Simulation summary

LAK on r2SCAN geometries predicts that a Zn atom (bonded to 4 O; 3.22 Å from the defect) at an O vacancy (charge 0; the missing O was bonded to 2 In and 1 Ga; nearest metals Ga at 1.5 Å, In at 1.8 Å, In at 2.4 Å, Zn at 3.2 Å and Zn at 3.2 Å) in a-InGaZnO4 cooled at a rate of 3 × 10¹² K/s (remark: such values missed their lab check; a learned potential made the glass) has a quadrupole coupling C_Q of ⁶⁷Zn of 15.4 MHz.